Calculated properties

DFT-r2SCAN run on AuLaO2 (P63/mmc, no. 194) finished: bulk elastic modulus = 106 GPa
DFT-r2SCAN run on Fe2Co3Al (P-3m1), (10-13) surface finished: specific surface energy = 2.76 J/m²
DFT-r2SCAN run on NiZr5Sb3 (0001) surface (P63/mcm, no. 193), treated as non-magnetic finished: specific surface energy = 1.42 J/m²
DFT-r2SCAN run on Cu3K3P2 (0001) surface (R-3m, no. 166) (remark: may be polar) finished: specific surface energy = 0.47 J/m²
PBEsol against the same mixture relaxed again run on Zr2CS MAX phase (P63/mmc), compare: mixture finished: PBEsol energy relative to the mixture of competing phases = -60 meV atom⁻¹
DFT-r2SCAN run on IrCaNaH6 (F-43m, no. 216) finished: E_f = -0.65 eV atom⁻¹
DFT-r2SCAN run on NaTiSe2 (R-3m) (remark: the magnetic order is undecided) finished: maximum on-site magnetic moment = 0.85 Bohr magnetons, μ_0M_s = 0.00 T, abs(P(EF)) = 0.00 %, energy of the lowest non-ferromagnetic order relative to the ferromagnetic state = -1 meV per magnetic atom
DFT-r2SCAN run on Cd3Gd (P63/mmc, no. 194) finished: magnetic moment per atom = 0.00 Bohr magnetons per atom